formula & symmetry & method & cohesive energy correction ΔE$_{coh}$ from AFQMC [eV/atom] \\
\hline
MgZn3O4 & I-42m & AFQMC on cohesion (against r2SCAN) & -0.03 \\
SrMg$_2$Se$_4$ & Immm, orthorhombic & AFQMC on cohesion (against r2SCAN+rVV10) & -0.14 \\
CaMgBe$_4$P$_4$ & I$\bar{4}$m2, tetragonal & AFQMC on cohesion (against r2SCAN) & -0.09 \\
Ge$_2$O$_3$(TeO$_3$) & P31m, trigonal & AFQMC on cohesion (against r2SCAN) & -0.01 \\